Compound	Theory	Energy of formation [eV/atom]	expt.
2H-WTe<sub>2</sub>	r2SCAN+rVV10	-0.08	WTe2 (Pmn21): formation enthalpy = -38 kJ/mol (single crystal, 298.15 K, fluorine combustion calorimetry)